Simulation summary

- white tin (elemental tin), +0.8% biaxial strain in the (100) plane: r²SCAN unit-cell parameter c 3.231 Å, calculated density 7.094 g/cc, mean nearest-neighbor separation 3.043 Å, shortest Sn–neighbor distance in the first coordination shell 3.043 Å, longest Sn bond length in the first coordination shell 3.231 Å, out-of-plane strain normal to (100) -0.816 % [observed: unstrained Sn (bct, I41/amd): a = 5.83, c = 3.18 Å (293 K); unstrained Sn (white tin, I41/amd): density = 7.29 g/cm³ (288 K)]
- MgSbSe2I (C2/m): r²SCAN V/N 28.4 Å^3/atom
- CaMg2S3 (P-3m1): PBEsol electron band mass 0.47 m₀
- SrAl2PtPb (Fmm2): r²SCAN+SOC density of electronic states g(E) within roughly 0.4 eV on either side of the Fermi level 0.338 states/eV per atom
- B7N5P2 (I-4m2): PBEsol electron band mass 0.81 m₀
- TiNiAgAl (F-43m), at 8 GPa: BEEF-vdW (remark: without LO-TO splitting) highest optical phonon frequency at Γ 289 cm^-1
- Rb2SrCd2S4 (C2/m): r²SCAN average ε∞ 4.063, directionally averaged long-wavelength refractive index 2.016
- HgZn4Te5 (R3m), +1.5% uniaxial strain along [1-100]: r²SCAN+D4 calculated lowest direct band-gap energy E_dir 0.862 eV
- C15 TaV2 (Fd-3m), -2% uniaxial strain along [110]: PET-OMat-S (machine-learned potential) (remark: without LO-TO splitting) highest optical phonon frequency at Γ 354 cm^-1
- ThOHI (R-3m): r²SCAN+D3(BJ) V/N 19.8 Å^3/atom
- Na2CdBr4 (Cmmm): r²SCAN+D4 E_f -1.63 eV/atom
- NaRhS2 (R-3m): PET-MAD-S 1.6 (machine-learned potential) elastic stiffness constant C44 34.90 GPa, Poisson's ratio νH in the Hill approximation 0.269, longitudinal wave velocity of the polycrystalline aggregate 5.273 km s⁻¹, transverse acoustic velocity vT in polycrystalline form 2.962 km s⁻¹, Debye temperature from elastic constants 377.4 K
- Al2Te3 (Cc), at 0.5 GPa: r²SCAN static relative permittivity 9.6
- Sr3Al2As4 (C2/c): r²SCAN mean As–neighbor distance (2 nearest neighbors) 2.496 Å
- MoAu6Al (P4/mmm): PBEsol (remark: not the ground state) bulk modulus B 166 GPa
- SrCaMgN6C6O6 (R3): optB88-vdW E_f -1.37 eV/atom